First-principles data

- amorphous In-Ga mixed oxide with a molar In-to-Ga ratio of 1:2, O atom (bonded to 1 In and 2 Ga; 3.87 Å from the defect) at an O vacancy (charge +2; the missing O was bonded to 4 Ga; nearest metals Ga at 2.1 Å, Ga at 2.1 Å, Ga at 2.1 Å, Ga at 2.2 Å and Ga at 3.3 Å): LAK on r2SCAN geometries (remark: such values missed their lab check; a learned potential made the glass) C_Q (e²qQ/h) of ¹⁷O 5.00 MHz
- InGaZnO4 (amorphous, low density, 4.75 g/cm³), O atom (bonded to 3 In at 2.05 to 2.12 Å), defect-free, quenched sample 8: LAK on r2SCAN geometries (remark: such values missed their lab check; a learned potential made the glass) C_Q (e²qQ/h) of ¹⁷O 3.98 MHz
- amorphous In-Zn mixed oxide with a molar In-to-Zn ratio of 1:1, O atom (bonded to 3 In; to 4 In without the defect; 3.47 Å from the defect) at an O vacancy (charge 0; the missing O was bonded to 3 In and 1 Zn; nearest metals In at 2.0 Å, In at 2.4 Å, Zn at 2.6 Å, In at 2.8 Å and Zn at 3.4 Å): HSE06 on r2SCAN geometries (remark: such values missed their lab check; a learned potential made the glass) C_Q (e²qQ/h) of ¹⁷O 5.07 MHz
- amorphous phase of In-Ga-Zn-O with 4:1:1 cation stoichiometry, O atom (bonded to 3 In; 3.47 Å from the defect) at interstitial H (charge +1; as a hydroxyl; nearest metals In at 2.4 Å, In at 2.8 Å, In at 2.8 Å, In at 2.9 Å and Ga at 3.0 Å): HSE06 on r2SCAN geometries (remark: such values missed their lab check; a learned potential made the glass) C_Q (e²qQ/h) of ¹⁷O 3.75 MHz